Computed values

DFT-r2SCAN run on RbCsMgCl4 [I4mm] finished: lattice constant a = 5.051 Å, lattice constant c = 16.63 Å, density = 3.008 g/cm³, mean distance to the nearest neighbour = 2.768 Å, mean distance from Cl to its nearest neighbour = 2.516 Å
DFT-PBEsol run on Ru₂RhAl₃ [P4/mmm] finished: lattice constant a = 2.970 Å, lattice constant c = 8.944 Å, density = 8.124 g/cm³, mean distance to the nearest neighbour = 2.566 Å
DFT-r2SCAN run on Li3NbS3Te [R3m] finished: lattice constant a = 9.027 Å, lattice constant c = 10.04 Å, density = 2.372 g/cm³, mean distance to the nearest neighbour = 2.390 Å
rVV10 run on SnBi₂Se₂Te₂ [R3m], under biaxial strain of -1.6% in the (0001) plane finished: lattice constant a = 4.313 Å, lattice constant c = 41.94 Å, density = 7.003 g/cm³, mean distance to the nearest neighbour = 2.995 Å, shortest distance from Bi to its first shell of neighbours = 2.915 Å, longest distance from Bi to its first shell of neighbours = 3.250 Å